The (101) surface of TiTa2Ru5Al2 in P4/mmm (12.1-Å-thick slab) was studied in PBEsol, where its work function Φ equals 4.07 eV.